First-principles data

Task: estimate the HSE06 result for a substitutional chlorine impurity (Cl_O) in low-density (5.24 g cm⁻³) amorphous InGaZnO₄ (at an O site originally bonded to Ga at 1.82 Å, In at 2.15 Å, In at 2.19 Å, Fermi level at the conduction band minimum, against ½Cl2 and ½O2) (remark: a learned potential made the glass; not checked against measurements; one site in one model; includes a lasting rearrangement of the glass).
Answer: charged-state formation energy (q = -1) 2.34 eV

Q: What does transition-state theory on r2SCAN-D4//PBE0-D3(BJ) give for the gas-phase reaction P(NiPr2)3 → P(NHiPr)(NiPr2)2 + propene (remark: not checked against measurements)?
A: The log10(k∞/s⁻¹) at 200 °C is -15.2, the log10(k∞/s⁻¹) at 300 °C is -10.1 and the log10(k∞/s⁻¹) at 400 °C is -6.6.